First-principles data

According to r2SCAN+U, LiCrGe2O6 (space group C2/c) has a mean net atomic charge of Li from Bader analysis of 0.92 e, a mean net atomic charge of Cr from Bader analysis of 1.92 e, a mean net atomic charge of Ge from Bader analysis of 2.51 e and a mean net atomic charge of O from Bader analysis of -1.31 e. According to DFT-r2SCAN, SmH2 (space group Fm-3m) has a mean net atomic charge of Sm from Bader analysis of 1.61 e and a mean net atomic charge of H from Bader analysis of -0.80 e. At the r2SCAN+U level, monoclinic Pu₂SiO₅ (space group C2/c) shows a mean net atomic charge of Pu from Bader analysis of 2.17 e, a mean net atomic charge of Si from Bader analysis of 3.31 e and a mean net atomic charge of O from Bader analysis of -1.53 e. According to DFT-r2SCAN, ScZrPdAu (space group Pmm2) has a mean net atomic charge of Sc from Bader analysis of 1.61 e, a mean net atomic charge of Zr from Bader analysis of 1.47 e, a mean net atomic charge of Pd from Bader analysis of -1.53 e and a mean net atomic charge of Au from Bader analysis of -1.55 e. According to DFT-r2SCAN, tetragonal TmRu₂Si₂ (thulium ruthenium silicide) (space group I4/mmm) has a mean net atomic charge of Tm from Bader analysis of 1.75 e, a mean net atomic charge of Ru from Bader analysis of -1.18 e and a mean net atomic charge of Si from Bader analysis of 0.30 e. At the DFT-r2SCAN level, tetragonal CaIr₂ZnSi (calcium iridium zinc silicide) (space group P4/nmm) shows a mean net atomic charge of Ca from Bader analysis of 1.44 e, a mean net atomic charge of Ir from Bader analysis of -1.60 e, a mean net atomic charge of Zn from Bader analysis of 0.27 e and a mean net atomic charge of Si from Bader analysis of 1.49 e. At the r2SCAN+rVV10 level, tetragonal AgCuIn₂Se₄ (silver copper indium selenide) (space group I4̄) shows a mean net atomic charge of Ag from Bader analysis of 0.30 e, a mean net atomic charge of Cu from Bader analysis of 0.43 e, a mean net atomic charge of In from Bader analysis of 1.12 e and a mean net atomic charge of Se from Bader analysis of -0.74 e. At the DFT-r2SCAN level, cubic intermetallic NbRu₂Zn (space group Fm3̄m) shows a mean net atomic charge of Nb from Bader analysis of 1.30 e, a mean net atomic charge of Ru from Bader analysis of -0.77 e and a mean net atomic charge of Zn from Bader analysis of 0.24 e.